Simulation summary

isolated slab with 6 metal-atom layers built from bulk P42/nmc Hf0.5Zr0.5O2 in the (001) orientation, Miller indices referred to a 3.6 × 3.6 × 5.2 Å cell, alternating Hf and Zr planes, 1 HF adsorbed per 26 Å² cell on each surface; HSE06 on r2SCAN+rVV10 geometries (remark: not checked against measurements; the film left that phase as it relaxed, and what it became depends on the search); surface excess energy per unit area relative to the parent crystal and gaseous HF at 0 K, averaged over both sides -0.235 J/m^2; energy with respect to the bulk monoclinic (P21/c) phase and isolated HF at 0 K 61.8 meV per cation